Computed values

| crystal | space group | functional | volume dependence of the magnetic moment, ∂ln m/∂ln V | bulk modulus (K) [GPa] |
|---|---|---|---|---|
| RhNi₂Sr | R3̄m, rhombohedral | r2SCAN meta-GGA | 8.26 | 74.2 |
| Rh₆MnMo | P4/mmm, tetragonal | r2SCAN meta-GGA | 0.54 | 254 |
| Ni₃CuSe₄ | P4̄m2, tetragonal | r2SCAN meta-GGA | 6.21 | 78.0 |
| La6NiAg | I4/mmm | r2SCAN meta-GGA | 1.24 | 35.6 |